Computed values

We ran DFT (r2SCAN) on orthorhombic Al$_{3}$Co$_{4}$Ge in Pmmm (-1% uniaxial strain along [001]) and found that its net moment is 0.22 μB per atom.